HfZr4Ag [P4/mmm] was studied in DFT-r2SCAN, where its lattice constant a equals 3.192 Å, its c-axis length equals 12.99 Å, its ρ_calc equals 8.169 g/cm3, its avg. NN distance rNN equals 3.103 Å and its separation of the closest pair of atoms equals 3.030 Å.
BaIr [R-3m] was studied in DFT-PBEsol, where its lattice constant a equals 4.363 Å, its c-axis length equals 25.88 Å, its ρ_calc equals 7.697 g/cm3, its avg. NN distance rNN equals 2.885 Å and its separation of the closest pair of atoms equals 2.519 Å.
Si_Ga in Mg2Ga2Al3 [C2/m] (1/8 substitution) was studied in DFT-r2SCAN, where its lattice constant a equals 9.506 Å, its b equals 4.038 Å, its c-axis length equals 6.620 Å, its average of the 9 shortest interatomic distances from the doping site equals 2.745 Å and its volumetric strain based on volume per atom equals -0.532 %.
Within DFT-r2SCAN, Mo substituting for W (site 2 of 2) in WIrRh2 [Amm2] (1 in 8) is found to have a lattice constant a of 4.361 Å, a b of 5.484 Å, a c-axis length of 9.478 Å, an average of the 12 shortest interatomic distances from the doping site of 2.716 Å and a volumetric strain based on volume per atom of -0.038 %.
Al substituting for Zn (site 2 of 3) in Hg5Zn3Te8 [P1] (1 in 6) was studied in DFT-r2SCAN, where its lattice constant a equals 4.503 Å, its b equals 10.21 Å, its c-axis length equals 12.06 Å, its average of the 4 shortest interatomic distances from the doping site equals 2.677 Å and its volumetric strain based on volume per atom equals 1.272 %.
Within DFT-PBEsol, a film, in (10-10) orientation, of CsBr (approximately 13 Å thick) is found to have a lattice constant a of 4.946 Å, a b of 8.688 Å, an avg. NN distance rNN of 3.502 Å and a thickness t measured between outermost atomic centres of 10.75 Å.
Ni_Pd (site 3 of 3) in Pd5Au2Cu [Pbam] (1/20 substitution) was studied in DFT-r2SCAN, where its lattice constant a equals 5.569 Å, its b equals 11.09 Å, its c-axis length equals 3.904 Å, its average of the 12 shortest interatomic distances from the doping site equals 2.743 Å and its volumetric strain based on volume per atom equals -0.633 %.
Cu_Si in thortveitite-type Lu2Si2O7 (1/6 substitution) was studied in DFT-HSE06, where its lattice constant a equals 6.796 Å, its b equals 8.906 Å, its c-axis length equals 4.768 Å, its average of the 4 shortest interatomic distances from the doping site equals 1.781 Å and its volumetric strain based on volume per atom equals 1.559 %.
Rb_Cs in CsZn4As3 [P4/mmm] (1/4 substitution) was studied in DFT-r2SCAN, where its lattice constant a equals 4.166 Å, its c-axis length equals 10.63 Å, its average of the 20 shortest interatomic distances from the doping site equals 4.022 Å and its volumetric strain based on volume per atom equals -0.983 %.
RbK2I3 [Immm] was studied in DFT-r2SCAN, where its lattice constant a equals 5.082 Å, its b equals 7.212 Å and its c-axis length equals 15.28 Å.
Within DFT-PBEsol, CsTlIn2I4 [P2/m] is found to have a lattice constant a of 8.634 Å, a b of 4.963 Å and a c-axis length of 8.643 Å.
Within DFT-r2SCAN, Nb substituting for Ti in TiIr4Zn2Ga [P4/mmm] (1 in 4) is found to have a lattice constant a of 4.273 Å, a c-axis length of 6.103 Å, an average of the 8 shortest interatomic distances from the doping site of 2.656 Å and a volumetric strain based on volume per atom of 0.773 %.